First-principles data

Formula, Case, Theory, Remark, Result
"hydrolysis of the silicon-oxygen (Si-O) bond of the SiO2 model cluster Si(OSiH3)3-OH in water, promoted by NH4⁺", "3 extra explicit H2O, [etchant] = 1 M, associative pathway", PBE0-D3(BJ)/SMD//B3LYP-D4, this method missed its lab check; the change with temperature is unreliable, "log10 k (Eyring, per bond, k in s⁻¹, 80 °C, 1 M etchant) -1.8"
HF2⁻ attack on a NbO(OH)2-ONbO(OH)2 cluster representing Nb2O5 with Nb–O bond rupture in aqueous medium, "3 additional explicit water molecules, 1 M etchant, pathway in which the metal first binds the incoming group", ωB97M-V/SMD//B3LYP-D4, "this method missed its lab check; rough, as its top isn't a saddle; the metal has fewer neighbors than in many solids, so may react far more easily than its film; the metal may hold too few waters; ωB97M-V's barriers on metals are below measured ones; forms with a further bridge, which can be much lower, were left out", "log10 k (Eyring, per bond, k in s⁻¹, 25 °C, 1 M etchant) 3.9"
the aqueous cleavage of the Si-O bond of SiF3-OSi(OH)3 (a cluster model of SiO2) by water (helped by acetic acid), "3 further explicit waters, etchant at 1 mol/L, associative path", r2SCAN-D4/SMD//B3LYP-D4, this method missed its lab check; the change with temperature is unreliable; a lower path may exist, "log10 k (Eyring, per bond, k in s⁻¹, 80 °C, 1 M etchant) 6.8"
the aqueous oxidation of the Ga-P bond of Ga(OH)2(H2O)-PH2 (a cluster model of GaP) by H2O2, "2 further explicit waters, etchant at 1 mol/L, multistep oxidation", ωB97M-V/C-PCM//B3LYP-D4, "this method missed its lab check; the change with temperature is unreliable; probably too high, as this functional overestimates saddles with a long O-O bond; the metal has fewer neighbors than in many solids, so may react far more easily than its film; the metal may hold too few waters; ωB97M-V's barriers on metals are below measured ones", "log10 k (Eyring, per bond, k in s⁻¹, 80 °C, 1 M etchant) 0.0"
the aqueous cleavage of the Si-N bond of Si(OH)2F-NHSiH3 (a cluster model of silicon nitride) by H2PO4⁻, "3 further explicit waters, etchant at 1 mol/L, associative path", LC-ωPBE-D3(BJ)/SMD//B3LYP-D4, this method missed its lab check; the change with temperature is unreliable; ωB97M-V's Si-N barriers are far below those from measured etch rates, "log10 k (Eyring, per bond, k in s⁻¹, 80 °C, 1 M etchant) 6.8; log10 k (Eyring, per bond, k in s⁻¹, 160 °C, 1 M etchant) 5.9"
the aqueous oxidation of the Si-H bond of Si(SiH3)(OH)2-H (a cluster model of silicon) by peracetic acid, "3 further explicit waters, etchant at 1 mol/L, multistep oxidation", ωB97M-V/SMD//B3LYP-D4, this method missed its lab check; the change with temperature is unreliable, "log10 k (Eyring, per bond, k in s⁻¹, 80 °C, 1 M etchant) -3.6"
the aqueous cleavage of the Ti-O bond of Ti(OH)3-OTi(OH)3 (a cluster model of TiO2) by F⁻, "4 further explicit waters, etchant at 1 mol/L, a path on which the metal first binds the new group", LC-ωPBE-D3(BJ)/SMD//B3LYP-D4, "this method missed its lab check; the change with temperature is unreliable; the metal has fewer neighbors than in many solids, so may react far more easily than its film; the metal may hold too few waters; ωB97M-V's barriers on metals are below measured ones; forms with a further bridge, which can be much lower, were left out", "log10 k (Eyring, per bond, k in s⁻¹, 80 °C, 1 M etchant) 7.6"
the aqueous cleavage of the Si-H bond of Si(SiH3)2F-H (a cluster model of silicon) by acid hydrolysis with H3O⁺, "3 further explicit waters, etchant at 1 mol/L, associative path", PBE0-D3(BJ)/SMD//B3LYP-D4, "this method missed its lab check; the change with temperature is unreliable; probably too high, as the hydronium must stay beside the bond", "log10 k (Eyring, per bond, k in s⁻¹, 80 °C, 1 M etchant) -3.3; log10 k (Eyring, per bond, k in s⁻¹, 160 °C, 1 M etchant) -2.0"
"In–As bond scission in In(OH)2(H2O)-AsH2, a molecular model of InAs, via acidic hydrolysis with H3O⁺ in water", "+1 explicit H2O, [etchant] = 1 M, hydrolytic route", ωB97M-V/C-PCM//B3LYP-D4, "this method missed its lab check; the change with temperature is unreliable; the metal has fewer neighbors than in many solids, so may react far more easily than its film; the metal may hold too few waters; with so few waters the barrier may be far off; ωB97M-V's barriers on metals are below measured ones", "log10 k (Eyring, per bond, k in s⁻¹, 80 °C, 1 M etchant) -8.7; log10 k (Eyring, per bond, k in s⁻¹, 160 °C, 1 M etchant) -5.3"
H3PO4-mediated Si–N bond hydrolysis in Si(NH2)3–NHSi(CH3)3 (SiCN cluster model) in water, "3 extra explicit H2O, [etchant] = 1 M, associative pathway", LC-ωPBE-D3(BJ)/SMD//B3LYP-D4, "this method missed its lab check; the change with temperature is unreliable; probably overstates the barrier, as another protonated group would leave first; another of the molecules may react from a side branch more easily; rough, as its top isn't a saddle; ωB97M-V's Si-N barriers are far below those from measured etch rates", "log10 k (Eyring, per bond, k in s⁻¹, 80 °C, 1 M etchant) 5.5; log10 k (Eyring, per bond, k in s⁻¹, 160 °C, 1 M etchant) 7.3"
"aqueous oxidation of the Ge-Si bond of GeH2-Si on an edge of a ten-atom cage cut from silicon and capped with H, as on a (100) face, with Si elsewhere (a cluster model of SiGe) by peracetic acid", "1 M etchant, +3 explicit H2O, multi-step oxidation", r2SCAN-D4/SMD//B3LYP-D4, this method missed its lab check; the change with temperature is unreliable; ωB97M-V's barriers for Ge and SiGe are far above those from measured etch rates, "log10 k (Eyring, per bond, k in s⁻¹, 80 °C, 1 M etchant) -2.4"
the aqueous cleavage of the Ge-H bond of GeH2(GeH3)-H (a cluster model of germanium) by F⁻ with NH4⁺, "3 further explicit waters, etchant at 1 mol/L, its parts already together, direct path with no adduct", r2SCAN-D4/SMD//B3LYP-D4, this method missed its lab check; the change with temperature is unreliable; ωB97M-V's barriers for Ge and SiGe are far above those from measured etch rates, base-10 logarithm of the per-bond Eyring rate in s⁻¹ at 80 °C and a pre-associated etchant concentration of 1 mol L⁻¹ -8.0
splitting of the silicon model compound Si(SiH3)(OH)2-SiH3 at the Si-Si bond by the OH⁻ anion in water, "4 extra explicit H2O, [etchant] = 1 M, associative pathway", r2SCAN-D4/SMD//B3LYP-D4, this method missed its lab check; the change with temperature is unreliable, "log10 k (Eyring, per bond, k in s⁻¹, 80 °C, 1 M etchant) 3.9"
"acid-promoted Si-C bond cleavage of SiF3-CH2Cl by H3O⁺ in aqueous solution, a cluster model for as-deposited and plasma-treated low-k dielectrics", "3 extra explicit H2O, [etchant] = 1 M, associative pathway", DLPNO-CCSD(T)/CBS//B3LYP-D4 plus ωB97M-V/SMD solvation, "this method missed its lab check; the change with temperature is unreliable; probably too high, as the hydronium must stay beside the bond", "log10 k (Eyring, per bond, k in s⁻¹, 80 °C, 1 M etchant) -17.6; log10 k (Eyring, per bond, k in s⁻¹, 160 °C, 1 M etchant) -14.0"
Al-N cleavage by HF(aq) in a model of AlN in alkali (cluster: [Al(OH)3-NH2]⁻), "3 additional explicit water molecules, 1 M etchant, pathway in which the metal first binds the incoming group", DLPNO-CCSD(T)/CBS//B3LYP-D4 plus ωB97M-V/SMD solvation, "this method missed its lab check; the change with temperature is unreliable; the metal has fewer neighbors than in many solids, so may react far more easily than its film; the metal may hold too few waters; ωB97M-V's barriers on metals are below measured ones", "log10 k (Eyring, per bond, k in s⁻¹, 80 °C, 1 M etchant) 10.7"
HF2⁻ attack on a Sc(OH)2(H2O)-OSc(OH)2(H2O) cluster representing Sc2O3 with Sc–O bond rupture in aqueous medium, "3 additional explicit water molecules, 1 M etchant, pathway in which the metal first binds the incoming group", ωB97M-V/C-PCM//B3LYP-D4, "this method missed its lab check; the change with temperature is unreliable; the metal has fewer neighbors than in many solids, so may react far more easily than its film; the metal may hold too few waters; ωB97M-V's barriers on metals are below measured ones; forms with a further bridge, which can be much lower, were left out", "log10 k (Eyring, per bond, k in s⁻¹, 80 °C, 1 M etchant) 3.3"
Si–N bond rupture upon H3PO4 attack on the silicon nitride model compound Si(NH2)3-NH2 in aqueous media, "no extra explicit H2O, [etchant] = 1 M, associative mechanism", PBE0-D3(BJ)/SMD//B3LYP-D4, this method missed its lab check; the change with temperature is unreliable; ωB97M-V's Si-N barriers are far below those from measured etch rates, "log10 k (Eyring, per bond, k in s⁻¹, 80 °C, 1 M etchant) 7.5; log10 k (Eyring, per bond, k in s⁻¹, 160 °C, 1 M etchant) 9.0"
aqueous oxidation of the Ge-H bond of Ge(GeH3)3-H (a cluster model of germanium) by H2O2 with F⁻, "1 mol dm⁻³ preassociated etchant, 3 further water molecules treated explicitly, oxidation in one elementary step", r2SCAN-D4/SMD//B3LYP-D4, "this method missed its lab check; the change with temperature is unreliable; B3LYP-D4 and ωB97M-V disagree, so the saddle may be misplaced; ωB97M-V's barriers for Ge and SiGe are far above those from measured etch rates", base-10 logarithm of the per-bond Eyring rate in s⁻¹ at 80 °C and a pre-associated etchant concentration of 1 mol L⁻¹ -1.4
F⁻-mediated splitting of Si(OSiH3)F2-OSiH3 (SiO2 model cluster) at its Si–O bond under aqueous conditions, "4 extra explicit H2O, [etchant] = 1 M, associative pathway", LC-ωPBE-D3(BJ)/SMD//B3LYP-D4, this method missed its lab check; the change with temperature is unreliable, "log10 k (Eyring, per bond, k in s⁻¹, 80 °C, 1 M etchant) 4.7"
HF-mediated Si–Ge bond scission in the SiGe model cluster SiH2(GeH3)-GeH3 in water, "2 extra explicit H2O, [etchant] = 1 M, associative pathway", LC-ωPBE-D3(BJ)/SMD//B3LYP-D4, this method missed its lab check; the change with temperature is unreliable; ωB97M-V's barriers for Ge and SiGe are far above those from measured etch rates, "log10 k (Eyring, per bond, k in s⁻¹, 80 °C, 1 M etchant) -6.0"
hydrolytic Si–O bond scission by water alone in aqueous SiF3-OTi(OH)3 (a molecular model of titanium silicate), "associative pathway in pure water, 3 extra explicit H2O", r2SCAN-D4/SMD//B3LYP-D4, "this method missed its lab check; the change with temperature is unreliable; the vibrations don't confirm a saddle; the metal has fewer neighbors than in many solids, so may react far more easily than its film; the metal may hold too few waters; forms with a further bridge, which can be much lower, were left out", "log₁₀(k_TST/s⁻¹) per bond (pure H₂O, 80 °C) 6.3; log₁₀(k_TST/s⁻¹) per bond (pure H₂O, 160 °C) 6.3"
aqueous oxidation of the Si-Si bond of SiH2(SiH3)-SiH3 (a silicon cluster model) by H2O2 with H3O⁺, "1 mol dm⁻³ preassociated etchant, 3 further water molecules treated explicitly, oxidation in one elementary step", ωB97M-V/SMD//B3LYP-D4, this method missed its lab check, base-10 logarithm of the per-bond Eyring rate in s⁻¹ at 25 °C and a pre-associated etchant concentration of 1 mol L⁻¹ -9.8
"aqueous cleavage of the Ge-Ge bond of GeH2-Ge on an edge of a ten-atom cage cut from germanium and capped with H, as on a (100) face (a cluster model of germanium) by F⁻", "3 additional explicit water molecules, 1 M etchant, direct pathway without adduct formation", r2SCAN-D4/SMD//B3LYP-D4, this method missed its lab check; the change with temperature is unreliable; ωB97M-V's barriers for Ge and SiGe are far above those from measured etch rates, "log10 k (Eyring, per bond, k in s⁻¹, 80 °C, 1 M etchant) -9.8"
aqueous cleavage of the Ti-N bond of Ti(NH2)3-NHTi(NH2)3 (a cluster model of a nitrogen-rich nitride of Ti) by HF2⁻, "3 additional explicit water molecules, 1 M etchant, pathway in which the metal first binds the incoming group", r2SCAN-D4/SMD//B3LYP-D4, "this method missed its lab check; the change with temperature is unreliable; rough, as its top isn't a saddle; the metal has fewer neighbors than in many solids, so may react far more easily than its film; the metal may hold too few waters; ωB97M-V's barriers on metals are below measured ones; forms with a further bridge, which can be much lower, were left out", "log10 k (Eyring, per bond, k in s⁻¹, 80 °C, 1 M etchant) 7.3"